Calculated properties

r2SCAN+D3(BJ) gives a sheet of ScAlCl6 (R3) (1 layer) an average nearest-neighbor distance ⟨d_NN⟩ of 2.348 Å, a z_max − z_min of the atomic positions of 2.726 Å and a lattice constant a of 6.163 Å.